First-principles data

- orthorhombic TaMo$_{3}$ (space group Immm): GGA-PBEsol heat of formation -0.12 eV/atom